Calculated properties

r²SCAN+SOC run on Y4Cu2ZnGa [R-3m], Ge_{Ga} center, 1 in 4 (remark: doubtful: it includes the strain energy of another functional's geometry) finished: substitution energy = -0.52 eV
MACE-MPA-0 (machine-learned potential) run on TaMo4Se10 [P1], W substituting for Mo (site 3 of 4), 1 in 8 (remark: doubtful: it includes the strain energy of another functional's geometry) finished: substitution energy = 0.30 eV
PBEsol run on Zr4GaSi [I422], In_{Ga} center, 1 in 4 finished: substitution energy = 1.23 eV
PBEsol run on RbMnO4 (rubidium permanganate) [Pnma], Tc_{Mn} center, 1 in 4 finished: substitution energy = -0.89 eV
SevenNet-l3i5 (machine-learned potential) run on AlB2-type NbB2 [P6/mmm], Fe substituting for Nb, 1 in 8 finished: substitution energy = 2.03 eV
HSE06 run on tetragonal strontium hafnate [I4/mcm], Lu_{Sr} center, 1 in 6 (remark: doubtful: the cell's symmetry or starting geometry may have kept it from a lower structure) finished: substitution energy = 2.62 eV
r2SCAN run on BaIrP [P2_13], B_{P} center, 1 in 8 finished: substitution energy = 2.93 eV
PBEsol run on Cr23C6 [Fm-3m], Ge_{Cr} center (12-fold site), 1 in 23 finished: substitution energy = -0.85 eV
r2SCAN run on monoclinic Cu2SiS3, vanadium at the Si position, 1 in 6 finished: substitution energy = -0.91 eV
HSE06 run on Sr5Cu2O8 [I4/mmm], Ca substituting for Sr (site 2 of 2), 1 in 15 finished: substitution energy = -0.22 eV
PBEsol run on TaVRh6 [P4/mmm], Ti_{Ta} center, 1 in 4 finished: substitution energy = -0.26 eV
MACE-MPA-0 (machine-learned potential) run on TaSn3SSe7 [P3m1], Y substituting for Ta, 1 in 4 (remark: doubtful: it includes the strain energy of another functional's geometry) finished: substitution energy = -3.14 eV
GAM run on M'-YTaO4 [P2/c], Cu substituting for Ta, 1 in 4 (remark: doubtful: it includes the strain energy of another functional's geometry) finished: substitution energy = 12.00 eV
optPBE-vdW run on PtPd5GeSi2 [Amm2], Cd_{Pd} center (site 3 of 3), 1 in 20 (remark: doubtful: it includes the strain energy of another functional's geometry) finished: substitution energy = 1.10 eV
MACE-MPA-0 (machine-learned potential) run on cubic Y2O3 [Ia-3], Ce substituting for Y (site 1 of 2), 1 in 16 finished: substitution energy = -0.07 eV
r2SCAN run on Pt2Ag [P3], Co_{Pt} center (site 1 of 4), 1 in 24 finished: substitution energy = 0.22 eV